Formula  Symmetry  Case  Method  Remark  Result
BaAg3In4  P4/mmm, tetragonal  substitutional Al on the In site (AlIn), 6.25% Al doping  GGA-PBEsol  -  density of states within about 0.4 eV of the Fermi level 0.432 states/eV per atom
Sr2RuGa6  P-3, trigonal  substitutional Sn on the Ga site (SnGa), 1/18 substitution  GGA-PBEsol  -  density of states within about 0.4 eV of the Fermi level 0.441 states/eV per atom
SnGe6Si  Cm, monoclinic  substitutional In on the Ge site (InGe) (site 4 of 12), 1/36 substitution  r2SCAN meta-GGA  -  density of states within about 0.4 eV of the Fermi level 0.089 states/eV per atom
Ni4In2Sn5Bi  P-42m, tetragonal  -  r2SCAN+rVV10  -  density of states within about 0.4 eV of the Fermi level 0.399 states/eV per atom; energy of mixing from Ni2InSn3 and Ni2InBi3 in the P42/mcm structure 23.87 meV/atom
HfTiGe  P4/nmm, tetragonal  -  HISS  -  density of states within about 0.4 eV of the Fermi level 0.542 states/eV per atom
Ti2C  Fd-3m  B substituting for C, 25% B  DFT-LDA  -  density of states within about 0.4 eV of the Fermi level 0.638 states/eV per atom
Ni2PTe2  P63/mmc, hexagonal  substitutional Al on the Ni site (AlNi), 1/12 substitution  r2SCAN+rVV10  -  density of states within about 0.4 eV of the Fermi level 0.474 states/eV per atom
Ti5AgAl4  P4/mmm, tetragonal  neutral vacancy on the Al sublattice (VAl) (site 1 of 2), 40-atom simulation cell  GGA-PBEsol  -  density of states within about 0.4 eV of the Fermi level 0.956 states/eV per atom
UPTe  I4/mmm, tetragonal  neutral P on the Te site (PTe), 30-atom simulation cell  r2SCAN meta-GGA  -  density of states within about 0.4 eV of the Fermi level 0.847 states/eV per atom; spin polarisation near the Fermi level 67.08 %; net spin moment of the cell 18.33 μB; largest spin moment on one atom 1.951 μB
HfTa3C4  Cmmm, orthorhombic  neutral vacancy on the Ta sublattice (VTa) (site 2 of 2), 32-atom simulation cell  HSE06 hybrid DFT  -  density of states within about 0.4 eV of the Fermi level 0.190 states/eV per atom
AgGa3Al  P63mc, hexagonal  neutral vacancy on the Ag sublattice (VAg), 40-atom simulation cell  r2SCAN meta-GGA  doubtful  density of states within about 0.4 eV of the Fermi level 0.322 states/eV per atom
Ni12Sn3Bi  P4/mmm, tetragonal  substitutional Zn on the Ni site (ZnNi) (site 3 of 5), 2.08% Zn doping  GGA-PBEsol  -  density of states within about 0.4 eV of the Fermi level 0.616 states/eV per atom
Ge2Si3C2  Cm, monoclinic  neutral vacancy on the C sublattice (VC) (site 2 of 4), 42-atom simulation cell  GGA-PBEsol  -  density of states within about 0.4 eV of the Fermi level 0.191 states/eV per atom
La2ScPt2  P4/mbm, tetragonal  -  r2SCAN meta-GGA  -  density of states within about 0.4 eV of the Fermi level 0.970 states/eV per atom
Sr2In  P31m, trigonal  neutral vacancy on the In sublattice (VIn) (9-fold site), 27-atom simulation cell  MS-B86bl  -  density of states within about 0.4 eV of the Fermi level 0.820 states/eV per atom
Sr3Fe2CoO9  P-3m1, trigonal  substitutional La on the Sr site (LaSr) (site 1 of 2), 1/9 substitution  GGA-PBEsol  -  density of states within about 0.4 eV of the Fermi level 0.324 states/eV per atom; spin polarisation near the Fermi level -51.73 %; net spin moment of the cell 26.9 μB; largest spin moment on one atom 2.547 μB